With r²SCAN+rVV10, we obtain for the P-3m1 Rb2PtC2(11-20)/P-3c1 Mg4Ta2O9(0001) interface a work of separation of 1.22 J m-2, a d_min (film–substrate) of 2.26 Å and an interfacial dipole of 0.986 eV. Calculations on the R-3m LiPb(10-11)/Fm-3m sodium chloride (100) interface with r²SCAN+rVV10 (remark: this method failed a lab check: work of separation) yield a work of separation of 0.271 J m-2. Calculations on I4/mmm OsAl2(001) on R-3m Ba3V2O8(01-12) with r²SCAN+rVV10 yield a work of separation of 1.13 J m-2, a d_min (film–substrate) of 1.82 Å and an interfacial dipole of 1.28 eV. With r²SCAN+rVV10, we obtain for the I4mm BST50(100) [perovskite (110)]/P4_2/mnm zinc fluoride (100) interface a work of separation of 1.52 J m-2, a d_min (film–substrate) of 1.84 Å and an interfacial dipole of -0.902 eV.